Computed values

Formula; System; Method; Remark; Result
α-cristobalite SiO₂(101) surface with 4.9 single silanol groups per nm²; "band of the bend of OH bonded to Si (mixed with the Si-O stretch of OH bonded to Si; motion of the slab's own bonds; one mode per cell) at the reacting site before the step O-H* + Ru(EtCp)(dmpd) → O-Ru(dmpd)* + EtCpH (dmpd = 2,4-dimethylpentadienyl), simulation cell of 1.6 nm²"; DFT-PBEsol; "not checked against measurements; rough, from few k-points"; IR intensity per cell summed over both in-plane directions 110 km/mol
(2×1) reconstruction of clean Si(001); "band of the symmetric Si-Cl stretch of Cl bonded to Si (mixed with the motion of the slab's own bonds; Ge-Si stretch of Si bonded to three Cl and Ge; the lower in wavenumber of 2 such; one mode per cell) at the reacting site after the step SiHCl3(g) → SiCl3* + H* (at the two atoms of one dimer (bare Si and bare Ge)), simulation cell of 2.4 nm²"; r²SCAN+rVV10; "not checked against measurements; the product may have lower forms; less sure, as it couples to atoms that were held"; IR intensity per cell from the dynamic dipole normal to the surface 0.2 km/mol